{"compound": "β-Si3N4(0001) with 6.0 NH2 and 6.0 NH per nm²", "system": "band of the symmetric N-H stretch of weakly hydrogen-bonded NH2 bonded to Si (one mode per cell) at the reacting site after the step N-H* + RuCp2 → N-Ru(C5H5)* + CpH, 1.5 nm² cell", "method": "r2SCAN+rVV10", "remark": "such values missed their lab check in r2SCAN+rVV10; the product may have lower forms; rough for a hydrogen-bonded group", "anharmonic wavenumber (Morse estimate) [cm-1]": 3287}
{"compound": "α-cristobalite SiO2(101) with 4.9 single silanols per nm²", "system": "band of the O-H stretch of weakly hydrogen-bonded OH bonded to Si (the 3rd highest in wavenumber of 3 such; one mode per cell) at the reacting site after the step O-H* + HfI4 → O-HfI3* + HI, 1.6 nm² cell", "method": "r2SCAN+rVV10", "remark": "such values missed their lab check in r2SCAN+rVV10; the product may have lower forms; rough for a hydrogen-bonded group", "anharmonic wavenumber (Morse estimate) [cm-1]": 3392}